ilmenite-type MgGeO3 (R-3), -1.5% biaxial strain in the (10-10) plane | rigid-ion Morse (force field) | lowest q = 0 optical phonon frequency ν_opt (minus sign if imaginary): 207.8 cm-1
dicobalt silicide (Fm-3m, No. 225), (001) in-plane biaxial strain of -2% | r2SCAN | lowest q = 0 optical phonon frequency ν_opt (minus sign if imaginary): 238.7 cm-1